Within DFT-PBEsol, Sr2RuH6 (#225) (remark: doubtful) is found to have a direction-averaged hole mass mh (harmonic mean) of 5.891 mₑ.
Within optPBE-vdW, CrGaS3 (#36) is found to have a volume of 20.0 Å^3/atom.